Simulation summary

## amorphous SiO₂ surface with an OH density of 4.1 nm⁻², reaction O-H* + WF6 → O-WF5* + HF at a full inhibitor layer of (dimethylamino)trimethylsilane (bound by SiMe3(NMe2) + H* → SiC3H9* + C2H7N; 2.8 per nm²), 1.45 nm² periodic slab model
r2SCAN+rVV10 results
remark: one patch of a glass that a learned potential made; the slab has a lower form
d(H–F) of the reacting pair at the TS: 1.08 Å
d(W–O) of the reacting pair at the TS: 2.03 Å
d(O–H) of the reacting pair at the TS: 1.28 Å
d(W–F) of the reacting pair at the TS: 2.22 Å

## amorphous phase of In-Ga-Zn-O with 1:1:4 cation stoichiometry, O atom (bonded to 1 Ga and 2 Zn at 1.83 to 1.98 Å), no defects, quench #2
r2SCAN results
remark: such values missed their lab check; a learned potential made the glass
¹⁷O quadrupole coupling constant (C_Q): -2.66 MHz
η (EFG): 0.58

## amorphous phase of In-Ga-Zn-O with 2:2:1 cation stoichiometry, In atom (bonded to 5 O at 2.09 to 2.21 Å), no defects, quench #2
r2SCAN results
remark: such values missed their lab check, which had only other elements; a learned potential made the glass
¹¹⁵In C_Q: -161 MHz
η (EFG): 0.37

## isolated neutral Sc–Se atom pair, lowest-energy electronic solution found, classical scattering integral over the repulsive part of the pair potential, Se impact on Sc at rest, energy as E_lab
scalar-relativistic r2SCAN results
remark: not checked against measurements
nuclear contribution to the stopping cross section at 276 eV: 504 eV Å²
nuclear contribution to the stopping cross section at 827 eV: 906 eV Å²
nuclear contribution to the stopping cross section at 2757 eV: 1480 eV Å²
nuclear contribution to the stopping cross section at 8270 eV: 2210 eV Å²

## structurally distorted (100)-oriented cubic TaN with a bare surface, C atom (bonded to 3 H and C; one of 2 alike) of intact adsorbed iPrOH, coverage = 0.65/nm2
r2SCAN ΔSCF on r2SCAN+rVV10 geometries results
remark: not checked against measurements; the thin slab distorts; the surface is metastable, as it has a lower form; the slab is probably too thin, so it may be 0.4 eV off; the hole is probably overscreened in this small cell
core-level C 1s binding-energy shift (relative to C bonded to 3 H and C in gaseous iPrOH, after adding the adsorbate-free surface's work function): -1.10 eV
final-state (screening) part of the C 1s shift (relative to C bonded to 3 H and C in gaseous iPrOH, after adding the adsorbate-free surface's work function): -1.87 eV

## P42/nmc tetragonal Hf₀.₅Zr₀.₅O₂, Be on 3.12% of cation sites, compensating O vacancies on 1.56% of O sites, epitaxial constraint: polar phase (111), biaxial strain 0%, orientation of lowest energy for this phase, 1 SQS, Zr₁₆Hf₁₅BeO₆₃
r2SCAN results
remark: not checked against measurements; the tetragonal cell is distorted, and is tetragonal only on average
orientationally averaged ε_∞: 4.81

## gas-phase dissociative electron attachment e⁻ + PhCHO → Ph + HCO⁻, parent molecule: benzaldehyde
PBE0-D3(BJ)//ωB97X-D3(BJ) results
remark: not checked against measurements
thermodynamic threshold energy at 0 K: 3.95 eV

## CH3C(CH3)NH adsorbed on Rh(111)
RPBE//rev-vdW-DF2 results
remark: the same calculation in rev-vdW-DF2 missed its lab check
energy of adsorption (negative = exothermic): -0.24 eV
E_f [CH₄(g)/NH₃(g)/H₂(g) reference]: 3.24 eV

## unsupported (100) nanosheet comprising 8 cationic layers of t-ZrO₂ (P42/nmc), indexing cell 3.6 × 3.6 × 5.2 Å, biaxial strain: +1.5%, adsorbates: none
r2SCAN on r2SCAN+rVV10 geometries results
remark: not checked against measurements; it may have no barrier to the lower form; only metastable
surface formation energy (mean of both faces, relative to the equally strained crystal): 1.69 J/m²
energy relative to the unstrained bulk monoclinic (P21/c) phase: 595.4 meV per cation
size of the vacuum-level shift from one face to the other: 0.00 eV

## zincblende AlN with 4.17% Er cation substitution, 0 GPa, Al₄₆Er₂N₄₈ quasirandom supercell, single configuration
r2SCAN+rVV10 results
average effective coordination number of Al: 4.0
average bond length of Al: 1.895 Å
average effective coordination number of Er: 4.0
average bond length of Er: 2.157 Å
average effective coordination number of N: 3.9
average bond length of N: 1.899 Å

## the gas-phase dissociative ionization e⁻ + YCl2(NCO) → YCl2 + NCO⁺ + 2 e⁻
B2GP-PLYP-D3(BJ)//ωB97X-D3(BJ) results
remark: not checked against measurements
thermodynamic threshold energy at 0 K: 17.09 eV

## m-HfO₂(001) on a-SiO₂, O atom (bonded to 1 Si at 1.68 Å and 2 Hf at 2.20 to 2.23 Å; 4.1 Å from the defect's centre; at the interface) at an O vacancy with added 2 H (charge +4; 0.9 Å into the amorphous SiO2 from the interface) in a stack
r2SCAN ΔSCF on HSE06 geometries results
remark: atoms' shifts narrowly missed their lab check; one small model of the interface; includes a wider rearrangement of the stack; atoms move off their sites; the passivant doesn't stay bonded at the defect; the defect has rebonded away from its first site
O 1s core-level shift (CLS) referenced to the mean binding energy within the m-HfO₂ in the absence of the defect: 2.47 eV

## orthorhombic La₃Tl₅ intermetallic (Cmcm), relaxed using the r2SCAN functional, b the shortest axis and c the longest
HSE06 + Boltzmann transport with a constant mean free path results
remark: not checked against measurements
transverse orbital magnetoresistance ratio averaged over three axes for field times mean free path of 100 T nm: 4.6 %
transverse orbital magnetoresistance ratio averaged over three axes for field times mean free path of 1000 T nm: 88 %
longitudinal orbital MR (three-axis average, field × mean free path = 100 T nm): 1.8 %
longitudinal orbital MR (three-axis average, field × mean free path = 1000 T nm): 24 %

## electron-induced dipolar dissociation of gaseous FSO₃H into SO₂F⁺ and OH⁻, parent molecule: fluorosulfonic acid
PBE0-D3(BJ)//ωB97X-D3(BJ) results
remark: not checked against measurements
thermodynamic threshold energy at 0 K: 12.95 eV

## 3-atom Mo cluster on bare bixbyite In2O3(111), energetically lowest form found, including reactive binding to the surface
r2SCAN+rVV10 results
remark: it reacts with the surface, and a lower structure may well be missing
minimum Mo–Mo distance within the cluster: 2.50 Å
d_min to surface O: 1.78 Å
cluster net charge from Bader analysis: 4.30 e
Hirshfeld net spin population N↑ − N↓ of the cluster: 0.2 Bohr magnetons
cluster adhesion energy referenced to the unrelaxed gas-phase cluster in its supported shape (positive means bound): 10.94 eV

## gas-phase dissociative ionization e⁻ + RhCp(PMe3) → Rh(PMe3) + Cp⁺ + 2 e⁻
B2GP-PLYP-D3(BJ)//ωB97X-D3(BJ) results
remark: not checked against measurements; a ground state's spin is unsure
thermodynamic threshold energy at 0 K: 11.13 eV

## gaseous Ga(OEt)3, name: triethoxogallium
ωB97M-V//ωB97X-D3(BJ) results
Ga 4s component of the MO hosting the attached electron after geometry relaxation of the anion: 32 %
Ga 4p component of the MO hosting the attached electron after geometry relaxation of the anion: 30 %
O 2p component of the MO hosting the attached electron after geometry relaxation of the anion: 24 %
fraction of the relaxed anion's excess-electron orbital outside the occupied free-atom shells: 7 %
excess-electron orbital RMS radius (optimised anion): 1.9 Å

## Cu(CH3N(CH3)CH2CH(CH2)O)(dmap) adsorbed on Al-terminated θ-CuAl2(001), dmap: 1-dimethylamino-2-propoxide
rev-vdW-DF2 results
remark: a bond is so stretched that an adsorbate may be little more than its pieces
q_ads (Bader): -2.43 e
ΔΦ_ads at an area of 1.83 nm² per adsorbate: -1.10 eV
largest harmonic frequency of the adsorbed species: 3071 1/cm

## bare TiN(100) surface, full inhibitor layer of chlorotrimethylsilane (bound by SiMe3Cl → SiC3H9* + Cl*), inhibitor coverage 2.2 nm⁻² (molecules), 1.78 nm² cell
optB88-vdW//r2SCAN+rVV10 results
remark: r2SCAN+rVV10 missed its lab check on layers' densities and losses; its electronic state is in doubt
mean ΔE_r per molecule: -0.76 eV
reaction energy for re-adsorption of the most weakly bound molecule: -0.59 eV

## isolated neutral Cs–Hg atom pair, lowest state found, referenced to the free atoms
scalar-relativistic PBE0 results
remark: not checked against measurements
energy relative to the separated atoms at R = 0.9 Å: 586.4 eV
energy relative to the separated atoms at R = 1 Å: 372.1 eV
energy relative to the separated atoms at R = 1.1 Å: 239.0 eV
energy relative to the separated atoms at R = 1.2 Å: 156.3 eV
energy relative to the separated atoms at R = 1.3 Å: 104.2 eV
energy relative to the separated atoms at R = 1.4 Å: 70.69 eV

## gas-phase dissociation Mo(CO)4(SMe2) → Mo(CO)3(SMe2) + CO
B2GP-PLYP-D3(BJ)//ωB97X-D3(BJ) results
remark: not checked against measurements
dissociation energy at 0 K: 1.72 eV

## hexagonal MoP (molybdenum phosphide) (P6̄m2), H trapped at a vacancy of P, 3 Mo and 1 P around the H atom, energy to form the vacancy counted, H₂ gas as the H source, removed P placed in a pure P reservoir
r2SCAN+rVV10 on rescaled r2SCAN geometries results
remark: not checked against measurements
E_sol (no ZPE): 2.96 eV
ZPE-corrected solution energy (ZPE from r2SCAN): 2.95 eV

## β-Si₃N₄ (0001) surface without adsorbates, N atom (in C2H6N; bonded to 2 C, and to Si of the surface) of the adsorbed product of the step SiMe3(NMe2) → SiMe3* + NMe2*, coverage = 0.67/nm2
r2SCAN ΔSCF on r2SCAN+rVV10 geometries results
remark: its lab check passed, but had no case like this; the surface is metastable, as it has a lower form; the product may have lower forms
N 1s XPS peak position on a binding-energy scale zeroed at the adsorbate-free surface's vacuum level and calibrated with one measured line: 403.78 eV
nitrogen 1s core-electron binding energy shift (ΔCEBE) from the same level in the substrate: 1.14 eV
initial-state N 1s chemical shift referenced to the substrate signal: 0.60 eV
final-state contribution to the N 1s core-level shift relative to the substrate peak: 0.54 eV

## gas-phase reaction GeCl3(NHtBu) → GeCl3 + NHtBu
PBE0-D3(BJ) results
remark: not checked against measurements
bond dissociation energy at 298 K (as an enthalpy): 315.0 kJ mol⁻¹
reaction entropy change at 298 K, 1 bar: 195 J/(mol K)